Within DFT-r2SCAN, cubic GdYAgIn (#216) is found to have a mean Bader atomic volume of gadolinium of 20.6 Å^3, a mean Bader atomic volume of yttrium of 18.0 Å^3, a mean Bader atomic volume of silver of 29.3 Å^3 and a mean Bader atomic volume of indium of 35.2 Å^3.

Within DFT-r2SCAN, cubic ScCoIrGa (#216) is found to have a mean Bader atomic volume of scandium of 9.2 Å^3, a mean Bader atomic volume of cobalt of 13.6 Å^3, a mean Bader atomic volume of iridium of 22.0 Å^3 and a mean Bader atomic volume of gallium of 12.7 Å^3.

Within DFT-r2SCAN, monoclinic La6ON5 (#12) is found to have a mean Bader atomic volume of lanthanum of 20.2 Å^3, a mean Bader atomic volume of oxygen of 15.0 Å^3 and a mean Bader atomic volume of nitrogen of 16.9 Å^3.

orthorhombic CaNiSb (#62) was studied in DFT-r2SCAN, where its mean Bader atomic volume of calcium equals 13.6 Å^3, its mean Bader atomic volume of nickel equals 17.9 Å^3 and its mean Bader atomic volume of antimony equals 30.2 Å^3.

Within DFT-r2SCAN, tetragonal Ti2FeRh2CuAl2 (#115) is found to have a mean Bader atomic volume of titanium of 9.3 Å^3, a mean Bader atomic volume of iron of 15.2 Å^3, a mean Bader atomic volume of rhodium of 22.6 Å^3, a mean Bader atomic volume of copper of 15.2 Å^3 and a mean Bader atomic volume of aluminum of 7.1 Å^3.

tetragonal YThPd6 (#123) was studied in DFT-r2SCAN, where its mean Bader atomic volume of yttrium equals 13.4 Å^3, its mean Bader atomic volume of thorium equals 18.6 Å^3 and its mean Bader atomic volume of palladium equals 18.3 Å^3.

CsMg3ZnP3 (Pmm2) was studied in DFT-r2SCAN, where its mean Bader atomic volume of cesium equals 38.7 Å^3, its mean Bader atomic volume of magnesium equals 6.4 Å^3, its mean Bader atomic volume of zinc equals 16.6 Å^3 and its mean Bader atomic volume of phosphorus equals 39.7 Å^3.

Within DFT-r2SCAN, trigonal Ti2Rh4Zn3 (#164) is found to have a mean Bader atomic volume of titanium of 9.2 Å^3, a mean Bader atomic volume of rhodium of 17.7 Å^3 and a mean Bader atomic volume of zinc of 12.0 Å^3.

BaPu2Se4 (Cmcm) was studied in r²SCAN+rVV10, where its mean Bader atomic volume of barium equals 27.4 Å^3, its mean Bader atomic volume of plutonium equals 21.8 Å^3 and its mean Bader atomic volume of selenium equals 35.4 Å^3.

Within r²SCAN+rVV10, tetragonal Rb4InAsCl12 (#123) is found to have a mean Bader atomic volume of rubidium of 26.9 Å^3, a mean Bader atomic volume of indium of 13.3 Å^3, a mean Bader atomic volume of arsenic of 9.7 Å^3 and a mean Bader atomic volume of chlorine of 29.8 Å^3.

monoclinic InVI4 (#12) was studied in r²SCAN+U+rVV10, where its mean Bader atomic volume of indium equals 22.7 Å^3, its mean Bader atomic volume of vanadium equals 13.4 Å^3 and its mean Bader atomic volume of iodine equals 44.1 Å^3.

Within DFT-r2SCAN, monoclinic Y6As2P3Se (#12) is found to have a mean Bader atomic volume of yttrium of 15.3 Å^3, a mean Bader atomic volume of arsenic of 33.2 Å^3, a mean Bader atomic volume of phosphorus of 31.2 Å^3 and a mean Bader atomic volume of selenium of 31.8 Å^3.

rhombohedral MgRh2SnO6 (#146) was studied in DFT-r2SCAN, where its mean Bader atomic volume of magnesium equals 4.7 Å^3, its mean Bader atomic volume of rhodium equals 12.2 Å^3, its mean Bader atomic volume of tin equals 10.1 Å^3 and its mean Bader atomic volume of oxygen equals 11.6 Å^3.

rhombohedral Pt3Te8 (#148) was studied in r²SCAN+rVV10, where its mean Bader atomic volume of platinum equals 21.0 Å^3 and its mean Bader atomic volume of tellurium equals 26.6 Å^3.

cubic TaZn3 (#221) was studied in DFT-r2SCAN, where its mean Bader atomic volume of tantalum equals 15.9 Å^3 and its mean Bader atomic volume of zinc equals 14.3 Å^3.

rhombohedral La4AlSi (#160) was studied in DFT-r2SCAN, where its mean Bader atomic volume of lanthanum equals 30.5 Å^3, its mean Bader atomic volume of aluminum equals 31.8 Å^3 and its mean Bader atomic volume of silicon equals 33.0 Å^3.